DFT results

At the HSE06 level, K7Ga9S16 (space group P1, #1) shows a computed minimum direct energy gap of 3.62 eV and a bandgap calculated with spin–orbit coupling (SOC) of 3.46 eV.

According to r²SCAN, La12YAl3N6 (space group P4/mmm, #123) has a formation energy of -1.03 eV per atom.